Calculations on the S_O substitutional defect near the interface of amorphous HfO$_{2}$ on 1L WS$_{2}$ (1.3 Å from interface 1 in a-HfO$_{2}$, coordinated by 3 Hf) with HISS (remark: one site in one model; includes a wider rearrangement of the stack; the same calculation in HSE06 missed its lab check) yield a +2/0 transition energy above the valence-band top of single-layer WS$_{2}$ of 0.76 eV.